compound & symmetry & system & functional & remark & result \\
\hline
ScCuSnSe2Te & Cmcm & point defect Tl_Sn, substituted fraction x = 1/6 & HSE & - & ΔE_sub -0.3 eV \\
NbV3Ir4 intermetallic & I4/mmm & - & RPA@r2SCAN & - & formation energy from the elements -0.5 eV atom⁻¹ \\
Fe16IrAu intermetallic & C2/m & - & MACE-MPA-0 (machine-learned potential) & - & G_H 78.41 GPa; aggregate Young's modulus Y (VRH) 206.2 GPa; highest zone-center phonon frequency of the computed cell 261.6 1/cm; ΔE_mix vs. I4/mmm Fe8Ir and I4/mmm Fe8Au 4.524 meV/atom; Poisson's ratio (Voigt–Reuss–Hill average) 0.315; polycrystalline longitudinal sound velocity 5.537 km/s \\
Ag2SnTiS4 & Pmn21 & - & HSE & - & calculated maximum gap around the Fermi energy 1.855 eV; calculated gap between the highest occupied and lowest unoccupied levels 1.855 eV \\
Co2NiAl3 intermetallic & P3m1 & neutral point defect V_Al (next to 6 Al, 3 Co and 3 Ni), 54-atom supercell, elemental reference states & GGA-PBEsol & - & E_form 2.1 eV \\
rhodium nickel selenide RhNi3Se8 & P-3m1 & - & r2SCAN+rVV10 & - & volume per atom 18 Å^3/atom \\
LiMgCl2Br & P21/m & (010) facet, thickness t = 9.4 Å & WC & - & electron affinity χ 2.1 eV \\
2H-NbS2 & P63/mmc & F substituting for S, 1 in 16 & r2SCAN+rVV10 & - & ΔE_sub -2.3 eV \\
magnesium nickel phosphide MgNiP & P4/nmm & (100) facet, thickness t = 11.3 Å & HSE & doubtful: it includes the strain energy of another functional's geometry & surface energy 1.2 J/m² \\
TaSn3S2Se6 & P3m1 & neutral point defect V_S (next to 3 Ta), 36-atom supercell, elemental reference states & HSE06+D3(BJ) & doubtful: it includes the strain energy of another functional's geometry & E_form 3.0 eV \\
CaMgAg5 intermetallic & I-4m2 & - & r²SCAN & - & electronic density of states near the Fermi level (within about 0.4 eV) 0.343 states/eV per atom \\
Cu8In3Sn intermetallic & Cm & neutral point defect V_In (next to 12 Cu, 1 In and 3 Sn), supercell size: 36 atoms & HSE & - & electronic density of states near the Fermi level (within about 0.4 eV) 0.239 states/eV per atom \\
TaW5Mo4 intermetallic & P4/mmm & - & PET-OMAD-S (machine-learned potential) & - & formation energy from the elements 0.0 eV atom⁻¹ \\
indium gallium aluminum antimonide InGa2AlSb4 & Amm2 & neutral point defect Sb_In, 32-atom supercell, elemental reference states & SevenNet-0+D3(BJ) (machine-learned potential) & - & E_form 0.8 eV \\
HfGe2BiO8 & - & (100) surface slab, thickness t ≈ 10 Å & GGA-PBEsol & - & electronic density of states near the Fermi level (within about 0.2 eV) 0.207 states/eV per atom \\
NpCo2 intermetallic & Fd-3m & point defect Au_Co, substituted fraction x = 1/16 & GGA-PBEsol & - & electronic density of states near the Fermi level (within about 0.4 eV) 2.088 states/eV per atom; maximum local spin moment 2.552 Bohr magnetons \\
Ag5Cu4 & P31m & neutral Cu-on-Ag antisite (next to 6 Ag and 6 Cu), 27-atom cell, Ag-rich & r²SCAN & - & E_form -0.2 eV \\
SrCa2Au3 intermetallic & P4/mmm & (110) facet, thickness t = 7.7 Å & PET-MAD-S 1.6 (machine-learned potential) & - & surface energy 0.7 J/m² \\
rock-salt ScSe & Fm-3m & Cl substituting for Se, 1 in 16 & optB88-vdW & doubtful: it includes the strain energy of another functional's geometry & ΔE_sub 0.8 eV \\
ordered In0.125Ga0.875Sb & Cm & point defect Bi_Sb (site 8 of 8), substituted fraction x = 1/24 & vdW-DF & doubtful: it includes the strain energy of another functional's geometry & ΔE_sub 0.3 eV \\
Ag2HgGeSe3Te & Cm & (010) facet, thickness t = 4.2 Å & r²SCAN & - & electron affinity χ 3.9 eV \\
lithium lanthanum rhenium oxide LiLa2ReO6 & P21/c & neutral point defect V_O (site 2 of 3), 40-atom supercell, elemental reference states & r²SCAN & - & E_form 5.1 eV \\
PtPd2Ni9 intermetallic & P4/mmm & point defect Ga_Pt, substituted fraction x = 1/4 & r2SCAN+rVV10 & - & electronic density of states near the Fermi level (within about 0.4 eV) 1.078 states/eV per atom; spin polarization ratio near the Fermi energy -72.09 %; total spin moment m_s of the cell 31.19 Bohr magnetons; maximum local spin moment 0.875 Bohr magnetons \\
yttrium rhodium tin phosphide YRh5SnP2 & P4/mmm & neutral point defect N_i, supercell size: 36 atoms & r2SCAN+rVV10 & - & electronic density of states near the Fermi level (within about 0.4 eV) 0.389 states/eV per atom \\